Calculated properties

## the gas-phase reaction Mo(CO)5 + SiH(OSiH3)3 → MoH(Si(OSiH3)3)(CO)5, second reactant: a molecular model of a hydride; surface modeled: silica
ωB97X-D3(BJ) results
remark: the bond is only partly broken in the product
reaction entropy at 298 K and 1 bar: -178.0 J/(mol K)
zero-point contribution to the reaction enthalpy: 2.9 kJ/mol